DFT results

| formula | system | functional | remark | result |
|---|---|---|---|---|
| the reaction Mo(NH2)Br4* → Mo(NH2)Br3* + Br* on Mo/N-terminated β-Mo2N(001) | - | harmonic transition-state theory on rev-vdW-DF2 | this method missed its lab check on barriers | log10(kf/s⁻¹) at 200 °C 11.5; log10(kf/s⁻¹) at 300 °C 11.7; log10(kf/s⁻¹) at 400 °C 11.9; log10 of the reverse rate constant in s⁻¹ at 300 °C, per site at unit coverages 2.9 |
| the reaction HCOOH* → CHOH* + O* on Mo(110) precovered with 7.1 F per nm² | 1.12 nm² cell | harmonic transition-state theory on optB88-vdW//rev-vdW-DF2 | the same calculation in rev-vdW-DF2 missed its lab check on clean surfaces' barriers; the layer rearranges into a higher form than its reference, and a lower one may exist; the barrier may be too high, as the path starts above the reactants' lowest state | log10(kf/s⁻¹) at 200 °C 8.8; log10(kf/s⁻¹) at 300 °C 9.5; log10(kf/s⁻¹) at 400 °C 10.1; log10 of the reverse rate constant in s⁻¹ at 300 °C, per site at unit coverages 2.8 |
| the reaction Co(CH3CH(CH2)CH3)(tmeda)Cl* → Co(tmeda)Cl* + CH3CH(CH2)CH3* on Al/Co-terminated CoAl(110) | tmeda: tetramethylethylenediamine | harmonic transition-state theory on RPBE//rev-vdW-DF2 | a bond is so stretched that an adsorbate may be little more than its pieces; the barrier may be far too high, as the path may not begin at the reactant's lowest pose | log10(kf/s⁻¹) at 200 °C 7.1; log10(kf/s⁻¹) at 300 °C 8.1; log10(kf/s⁻¹) at 400 °C 8.8 |
| CHNH2* ⟶ CNH2* + H* at the Ni-terminated (100) facet of δ-phase Ni2Si (lattice constants b < a < c) | - | harmonic transition-state theory on r2SCAN+rVV10//rev-vdW-DF2 | the same calculation in rev-vdW-DF2 missed its lab check on barriers | log10(kf/s⁻¹) at 200 °C 6.7; log10(kf/s⁻¹) at 300 °C 8.0; log10(kf/s⁻¹) at 400 °C 9.0; log10 of the reverse rate constant in s⁻¹ at 300 °C, per site at unit coverages 9.3 |
| H-elimination step cyclo[CH2CH2CH2CH2CH2CH2]* → cyclo[CH2CH2CH2CH2CH2CH]* + H* on an Ru(0001) slab | - | harmonic transition-state theory on optB88-vdW//rev-vdW-DF2 | the same calculation in rev-vdW-DF2 missed its lab check on barriers | log10(kf/s⁻¹) at 200 °C 5.4; log10(kf/s⁻¹) at 300 °C 6.7; log10(kf/s⁻¹) at 400 °C 7.6; log10 of the reverse rate constant in s⁻¹ at 300 °C, per site at unit coverages 6.9; log10 of the reactive sticking coefficient at 300 °C -1.6 |
| CCHCH2CCCH2CH2CO* + O* → CCHCHCCCH2CH2CO* + OH* step on the (211) surface of Ir | - | harmonic transition-state theory on optB88-vdW//rev-vdW-DF2 | the same calculation in rev-vdW-DF2 missed its lab check on barriers | log10(kf/s⁻¹) at 200 °C, per site at unit coverages -0.5; log10(kf/s⁻¹) at 300 °C, per site at unit coverages 1.9; log10(kf/s⁻¹) at 400 °C, per site at unit coverages 3.5; log10 of the reverse rate constant in s⁻¹ at 300 °C, per site at unit coverages -1.8 |
| elementary step Si3H8* + * → SiH3SiHSiH3* + H* on tetragonal MoSi2(112) with Si termination | - | harmonic transition-state theory on RPBE//rev-vdW-DF2 | the reactant is unbound in this method, so this means little | log10(kf/s⁻¹) at 200 °C 8.1; log10(kf/s⁻¹) at 300 °C 8.8; log10(kf/s⁻¹) at 400 °C 9.3 |
| Rh(CH2CHCH2)(ads) → Rh(CH2CHCH)(ads) + H(ads) on RhAl(110) with mixed Al/Rh termination | - | harmonic transition-state theory on optB88-vdW//rev-vdW-DF2 | the same calculation in rev-vdW-DF2 missed its lab check on barriers | log10(kf/s⁻¹) at 200 °C 4.7; log10(kf/s⁻¹) at 300 °C 6.1; log10(kf/s⁻¹) at 400 °C 7.0; log10 of the reverse rate constant in s⁻¹ at 300 °C, per site at unit coverages 7.7 |
| reaction Co(CH3C(O)CHC(CH2)O)(acac)2* → Co(acac)2* + CH3C(O)CHC(CH2)O* on Co/Si-terminated CoSi(100) | acac: acetylacetonate | harmonic transition-state theory on rev-vdW-DF2 | this method missed its lab check on barriers; the barrier may be too low, as DFT didn't follow the whole path; the barrier may be far too high, as the path may not begin at the reactant's lowest pose | log10(kf/s⁻¹) at 200 °C 5.8; log10(kf/s⁻¹) at 300 °C 7.3; log10(kf/s⁻¹) at 400 °C 8.3; log10 of the reverse rate constant in s⁻¹ at 300 °C, per site at unit coverages 2.7 |
| formation of SiH2OCH(CH3)2* and an adsorbed hydrogen atom from SiH3OCH(CH3)2* on silicon-terminated C49-type TiSi2(021) (Miller indices for a < c < b) | - | harmonic transition-state theory on RPBE//rev-vdW-DF2 | the barrier may be too low, as DFT didn't follow the whole path; the reactant is unbound in this method, so this means little | log10(kf/s⁻¹) at 200 °C 10.6; log10(kf/s⁻¹) at 300 °C 10.8; log10(kf/s⁻¹) at 400 °C 11.0 |
| dissociation of adsorbed SiH4 into adsorbed SiH3 and an adsorbed H atom on Si-terminated PtSi(011) (axes b < a < c) | - | harmonic transition-state theory on optB88-vdW//rev-vdW-DF2 | the same calculation in rev-vdW-DF2 missed its lab check on barriers | log10(kf/s⁻¹) at 200 °C 6.7; log10(kf/s⁻¹) at 300 °C 7.6; log10(kf/s⁻¹) at 400 °C 8.1; log10 of the reverse rate constant in s⁻¹ at 300 °C, per site at unit coverages -2.1; log10 of the reactive sticking coefficient at 300 °C -3.9 |
| the reaction acac* + HI* → Hacac* + I* on Rh(111) | Hacac: acetylacetone (enol), acac: acetylacetonate | harmonic transition-state theory on optB88-vdW//rev-vdW-DF2 | the same calculation in rev-vdW-DF2 missed its lab check on barriers; no saddle, as the path falls straight to the products | log10(kf/s⁻¹) at 200 °C, per site at unit coverages 12.9; log10(kf/s⁻¹) at 300 °C, per site at unit coverages 12.8; log10(kf/s⁻¹) at 400 °C, per site at unit coverages 12.7; log10 of the reverse rate constant in s⁻¹ at 300 °C, per site at unit coverages -0.5 |